Crystal; Symmetry; Functional; Result; observed
YTi31C31H; P4mm; r2SCAN; "density 4.90 g/cm³; cohesive energy 7.00 eV/atom; states at Fermi level 0.128 per eV per atom"; -
Fe2P-type MnFeP; -; r2SCAN; "density 6.83 g/cm³; energy above competing phases -74 meV/atom; cohesive energy 4.30 eV/atom; states at Fermi level 0.26 per eV per atom"; -
NaCaTiNbO₆; R3, rhombohedral; PBEsol; "density 4.31 g/cm³; energy above competing phases 16 meV/atom"; -
RhAuSn2; P-3m1; r2SCAN; "density 10.80 g/cm³; energy above competing phases -21 meV/atom; cohesive energy 4.18 eV/atom; states at Fermi level 0.40 per eV per atom"; -
MoIrPt2; C2/m; r2SCAN; "density 18.87 g/cm³; energy above competing phases 72 meV/atom; cohesive energy 6.29 eV/atom; states at Fermi level 0.70 per eV per atom"; -
CsGaTe₂; C2/c, monoclinic; r2SCAN; "density 4.52 g/cm³; energy above competing phases 23 meV/atom; cohesive energy 2.90 eV/atom"; -
LaHgBi; P4/nmm, tetragonal; optB86b-vdW; "density 9.82 g/cm³; energy above competing phases 68 meV/atom; states at Fermi level 0.32 per eV per atom"; -
ReO3-type AlF₃; -; r2SCAN; "density 3.00 g/cm³; energy above competing phases 10 meV/atom; cohesive energy 5.42 eV/atom"; AlF3 (R-3c): density 3.197 g/cm³ (293 K), cohesive energy 2067.5 kJ/mol (298.15 K, enthalpy of atomisation at 298 K)
As₉S₇; P1, triclinic; r2SCAN+rVV10; "density 3.67 g/cm³; energy above competing phases 20 meV/atom; cohesive energy 3.19 eV/atom"; -
Zr₇MoB₁₆; P6/mmm, hexagonal; r2SCAN; "density 6.24 g/cm³; energy above competing phases 23 meV/atom; cohesive energy 6.98 eV/atom; states at Fermi level 0.17 per eV per atom"; -
Ti₂PTe₂; P3̄c1, trigonal; r2SCAN+rVV10; "density 5.58 g/cm³; energy above competing phases 8 meV/atom; cohesive energy 4.71 eV/atom; states at Fermi level 0.39 per eV per atom"; -
Bi2CdO6; P-31m; r2SCAN; "density 8.19 g/cm³; cohesive energy 3.48 eV/atom"; -